r²SCAN+rVV10 predicts that a top Ca atom (originally bonded to 7 F) carrying 1 PMe3 on CaF2(111) (1.52 nm² cell) has an atomic charge of Ca from Bader analysis of 1.68 e, a total Bader charge on the ligands of 0.06 e, an outward shift of the Ca atom of 0.08 Å, a shortest bond distance from the Ca atom to the surface of 2.36 Å and a CN of Ca to the surface (remaining bonds, excluding ligands) of 7.